Computed values

| crystal | functional | partial atomic charge (Hirshfeld) on Pt in product 1 [e] | distance between the newly bonded F and H atoms in the second product [Å] | F-H Mayer BO (bond formed, product 2) | Hirshfeld charge on F in the second product [e] |
|---|---|---|---|---|---|
| gas-phase abstraction Pt(CH3)3Cp + F → Pt(CH2)(CH3)2Cp + HF | ωB97X-D3(BJ) | 0.50 | 0.93 | 0.97 | -0.22 |